Calculated properties

With r2SCAN, we obtain for AlInN₈Y₆ [C2/m] (+1.5% strain along the [100] axis, no transverse cell relaxation) an elastic strain energy of 3.312 meV/atom and a stress along the uniaxial loading direction (positive for tension) of 5.166 GPa.

With GLLB-SC, we obtain for t-zirconium oxide (+3% strain along the [110] axis, no transverse cell relaxation) an effective mass of electrons of 0.98 m_0.

With PBE, we obtain for a 2D form of Mo₂SSe₃ (remark: doubtful) an electron affinity of 3.83 eV.

With PBEsol, we obtain for AlGaN₆Sc₄ [P4/nmm] (+0.75% (100) biaxial strain) a calculated energy gap of 0.18 eV.

With PBE, we obtain for N₄Ti₃Y [Pm-3m] a calculated energy gap of 0.00 eV.

With PBEsol, we obtain for La2GeSiO7 [Cm] a min. optical phonon freq. at Γ (imag. as negative) of 58.09 1/cm, an average high-frequency dielectric constant of 3.446 and a static refractive index n(0) averaged over directions of 1.856.

With PBE+D3(BJ), we obtain for Al₃SSe₂ [Cm] a ΔHf of -0.74 eV per atom.

With r²SCAN+D4, we obtain for Ga₂In₂SSe₃ [P3m1] a calculated smallest valence-to-conduction band gap at the same k-point of 0.831 eV.

With PBE, we obtain for HfTiO4 [I41md] a calculated smallest valence-to-conduction band gap at the same k-point of 2.435 eV.

Calculations on CHf₆N₅ [P-3m1] (-1% [1-100] uniaxial strain) with PBEsol yield a calculated energy gap of 0.00 eV.

Calculations on a 2D form of Se₄SnTi (biaxial strain ε∥ = +1%) with PBEsol yield an electron work function of 5.82 eV.

Calculations on NiAs-type chromium(II) telluride [P6₃/mmc] (+2% (0001) biaxial strain) with PBEsol (remark: not the ground state) yield a magnetic moment of 0.00 μB per atom. Experiment gives unstrained CrTe (hexagonal pyrrhotite structure, P63/mmc) a saturation moment per atom of 1.2 μB (0 K).

Calculations on Al₄LaRh₆Y [P6/mmm] with WC (remark: doubtful) yield a density of states within about 0.4 eV of the Fermi energy of 0.517 states/eV per atom.

Calculations on C₆Nb₅ [P6₃/mcm] with PET-OMat-S (machine-learned potential) yield a Hill shear modulus of 124.3 GPa, an E_Hill of 317.1 GPa, a C11 of 414.6 GPa, a C12 of 120.2 GPa, a C13 of 169.0 GPa and a C33 of 370.4 GPa.

Calculations on Al₂HgTe₄ [I-4] (under 4 GPa pressure) with PBEsol yield a mean atomic volume of 28.6 Å3/atom.

Calculations on CCrNbSi [R3m] with PBE yield a magnetic moment of 0.42 μB per atom.

With RPBE+D3, we obtain for Ga₇InSe₈ [P3m1] (sheared by +3.6% between the [1-100] and [0001] axes) a hole effective mass mh* harmonically averaged over directions of 0.275 m_0.

With GW (G0W0 from PBE), we obtain for O₄SnZr [P-3m1] (-0.75% (0001) biaxial strain) a calculated smallest valence-to-conduction band gap at the same k-point of 3.882 eV.

Calculations on CSiW₂ [P4/mmm] with PET-OMAD-S (machine-learned potential) yield a C44 of 23.33 GPa, a Voigt-Reuss-Hill Poisson ratio ν_VRH of 0.395, a longitudinal acoustic velocity (polycrystalline average) of 5.084 km s⁻¹, a polycrystalline transverse sound velocity of 2.115 km s⁻¹ and a Debye temperature from elastic wave velocities of 303.8 K.

Calculations on rock-salt HfC [Fm-3m] with PBEsol (remark: without LO-TO splitting) yield a highest Γ-point phonon frequency of 451 1/cm.

Calculations on a 2D form of Bi₃SbTe₆ (biaxial strain ε∥ = +2%) with PBE yield an electron affinity of 4.62 eV.

With rev-vdW-DF2, we obtain for MoS₄W [Pm] (+2.25% (001) biaxial strain) a calculated smallest valence-to-conduction band gap at the same k-point of 1.411 eV. When unstrained Mo0.5W0.5S2 (alloy, P63/mmc) is measured, the smallest direct gap is 1.86 eV (300 K, A exciton transition energy, exciton binding not added).

Calculations on PbSiGe2 [Pmm2] (+2.25% shear strain between [100] and [001]) with MACE-MPA-0 (machine-learned potential) yield an elastic strain energy of 1.082 meV/atom and a τ_shear of 0.581 GPa.

Calculations on InLi₂Mg [Fm-3m] with MS2 yield a ΔHf of -0.25 eV per atom.